| formula | symmetry | observed | theory | result |
|---|---|---|---|---|
| PdCo3GeSi3 | R3 | - | r²SCAN | unit-cell edge length a 6.380 Å; c-axis lattice parameter 8.006 Å; ρ 7.769 g/cc; mean nearest-neighbor separation 2.341 Å; shortest Pd–neighbor distance in the first coordination shell 2.429 Å; longest Pd–neighbour distance in the first coordination sphere 2.823 Å |
| As2Se3 | P-3m1 | As2Se3 (amorphous): density = 4.62 g/cm³ (290 K) | r²SCAN+D3(BJ) | unit-cell edge length a 3.755 Å; c-axis lattice parameter 9.509 Å; ρ 5.532 g/cc; mean nearest-neighbor separation 2.648 Å |